compound; space group; system; theory; remark; electron affinity [eV]; measured
chalcopyrite AlCuS2(110) slab; I-42d; thickness t = 7.6 Å; DFT (PBE); -; 3.7; -
rhombohedral ordered InTe0.5Se0.5; R3m; sheet, 1L; HSE06@PBE; doubtful; 3.9; -
tetragonal O2PtZn; P4/nmm; sheet, 3 monolayers; rev-vdW-DF2; -; 5.2; -
ClK; -; (110) film, ~8 Å thick, outermost K replaced by Rb; DFT (PBE); -; 1.2; -
rhombohedral Al3AsGa2P4(11-20) slab; R3m; thickness t = 5.9 Å; DFT (PBE); -; 5.0; -
ScInN2; R-3m; (11-20) surface, 9.8 Å film; DFT (PBEsol); -; 3.8; -
trigonal ordered Cd0.5Zn0.5Se(11-20) slab; P3m1; thickness t = 10.3 Å; r2SCAN meta-GGA; -; 4.0; -
alpha-V2O5; Pmmn; (010) surface, 5.8 Å film; HSE06 hybrid DFT; -; 4.7; V2O5 (Pmmn): electron affinity 6.46 eV